DFT results

When CoRhNbO6 (space group P42nm) is calculated with HSE06, the max. abs. magnetic moment per Rh atom (within atomic spheres) is 0.52 μB and the max. abs. magnetic moment per O atom (within atomic spheres) is 0.10 μB.

When U$_3$O$_7$S (space group Pm) is calculated with HSE06, the max. abs. magnetic moment per U atom (within atomic spheres) is 0.88 μB.